DFT results

With HSE06@PBE, we obtain for 10H-zinc sulfide (space group P63mc, no. 186) ((0001)-plane biaxial strain: -1.6%) a theoretical band gap of 3.4 eV. In experiments on unstrained ZnS (sphalerite, F-43m), the band gap is 3.6 eV (at Γ).

With GGA-PBE, we obtain for ScSnSe2I (space group I-4m2) (+1% uniaxial strain along [001]) a theoretical band gap of 0.7 eV.

With HSE06@PBE, we obtain for ordered Si0.5Ge0.5 (space group Cm, no. 8) (uniaxial [010] strain of -0.8%) a theoretical band gap of 1.0 eV. Experimentally, Si0.5Ge0.5 (alloy, amorphous) has an optical gap of 1.45 eV (film, hydrogenated a-Si,Ge:H, about 50 at.% Ge, glow discharge, Tauc plot).

Calculations on RuPt (space group P-6m2, no. 187) ((11-20)-plane biaxial strain: -3%) with r2SCAN+SOC yield a theoretical band gap of 0.0 eV.

Calculations on Sc2GeHfO7 (space group Cm) (+2% biaxial strain in the (001) plane, other dimensions held) with r²SCAN yield a theoretical band gap of 4.8 eV.

Calculations on Sr2TlAsI2 (space group P-6m2, no. 187) ((0001)-plane biaxial strain: +0.75%) with PW91 yield a theoretical band gap of 0.4 eV.

Calculations on NbWCo6 (space group P-6m2) (+1.2% biaxial strain in the (0001) plane) with GGA-PBEsol yield a theoretical band gap of 0.0 eV.

With TPSS, we obtain for Ta2W3N5 (space group P-6m2, no. 187) a theoretical band gap of 0.0 eV.